ZrSSe (space group P-3m1, trigonal) was studied in PBE+D3(BJ), where its elastic constant C44 equals 13.46 GPa and its Poisson's ratio (Hill average) equals 0.213.

MgZn4S5 (space group R3m) (+3% biaxial strain in the (0001) plane) was studied in DFT-PBE, where its static dielectric constant equals 9.6.

BaPbO3 (space group Imma) was studied in DFT (LDA), where its mean electron effective mass equals 0.52 electron masses.

Si3Ge2Sn (space group P3m1) was studied in PET-MAD-S 1.6 (machine-learned potential), where its volume equals 23.2 Å³ per atom.

Within DFT-PBEsol, the strontium zirconium cobalt germanide SrZrCo4Ge4 (space group C2/m, monoclinic) is found to have a shortest distance from Ge to its first shell of neighbours of 2.262 Å and a longest distance from Ge to its first shell of neighbours of 2.571 Å.

Within DFT-PBE, the gadolinium aluminum carbide Gd3AlC (space group Pm-3m, cubic) (-0.5% biaxial strain in the (001) plane) is found to have a volume of 23.9 Å³ per atom.

Within DFT (r2SCAN), the barium rubidium iron arsenide BaRbFe4As4 (space group Cmmm, orthorhombic) (spins alternating (001) planes) is found to have a density of states at the Fermi level of 0.573 states/eV per atom and a largest spin moment on one atom of 2.665 μB.

L11 NiCu (space group R-3m) (-0.8% uniaxial strain along [1-100]) was studied in DFT (LDA) (remark: doubtful), where its density of states within about 0.2 eV of the Fermi level equals 0.794 states/eV per atom and its uniaxial stress, positive in tension equals -2.192 GPa.

TiSiO4 (space group Cmmm) (-1.5% uniaxial strain along [100]) was studied in DFT-PBE (remark: doubtful), where its static dielectric constant equals 77.2. Experiment gives Ti0.5Si0.5O2 (alloy) a static permittivity of 23 (sol-gel film calcined at 600 C, 0.5 kHz to 13 MHz, approximate).

Within DFT-PBEsol, Ge5Si3 (space group P3m1, trigonal) (-3.6% uniaxial strain along [0001]) is found to have a volume of 21.3 Å³ per atom.

CuCrTe2 (space group P-4m2) was studied in SevenNet-0 (machine-learned potential) (remark: without LO-TO splitting), where its highest zone-center phonon frequency equals 203 cm⁻¹.

In2ZnSiO6 (space group R-3, rhombohedral) was studied in DFT (r2SCAN), where its calculated smallest direct gap equals 2.192 eV.